{"formula": "PtTiGeSi", "sg": "#99", "xc": "GGA-PBEsol", "volume per atom [Å³ per atom]": 15}
{"formula": "GeS2", "sg": "#72", "xc": "MS1", "calculated band-gap energy [eV]": 2.4, "experimental value": "GeS2 (amorphous): optical gap = 3.2 eV (298 K, approximate)"}
{"formula": "CeAu2P2", "sg": "#139", "xc": "r²SCAN", "volume per atom [Å³ per atom]": 19}
{"formula": "PbCd2SeTe2", "sg": "#156", "case": "pressure: 2 GPa", "xc": "SCAN+rVV10", "electron effective mass m* [m_0]": 0.65}